First-principles data

According to GW (G0W0 from r²SCAN), HfGe4SiN8 (R3m, no. 160) has a theoretical smallest direct gap of 2.645 eV.
At the HSE level, CuLa2LiO2S2 (P-4m2, no. 115) (biaxially strained by +1.6% in the (100) plane) shows a theoretical smallest direct gap of 3.240 eV.